Calculated properties

When B2 Ba1 Ga2 O7 (space group Cmcm) is calculated with HSE06, the HSE06 conduction-band complexity factor is 1, the minimum eigenvalue of the electron effective mass tensor at the HSE06 level is 0.38 m₀, the largest principal electron effective mass (HSE06) is 0.48 m₀, the minimum vertical separation between the two lowest conduction bands near the CBM (HSE06) is 2.02 eV, the assured electron complexity factor (HSE06) is 1 and the assured electron density-of-states effective mass (HSE06) is 0.44 m₀.
We ran r2SCAN on a (215)-oriented ordered Mg₀.₈Cd₀.₂Ag surface (space group P4/mmm) (remark: perhaps lowered by a distortion) and found that its γ_surf is 1.00 J/m2.
We ran r2SCAN on Co3 Ga1 Mn2 (space group Cmmm) and found that its max. atomic moment is 3.03 μB, its μ0M is 1.43 T, its absolute spin polarisation at the Fermi level is 24 % and its magnetic energy difference ΔE = E_other − EFM (lowest-energy other order) is 42 meV per magnetic atom.
We ran r2SCAN on a (111)-oriented antifluorite Rb₂O surface (space group Fm3̄m) and found that its E_vac − E_VBM is 1.70 eV.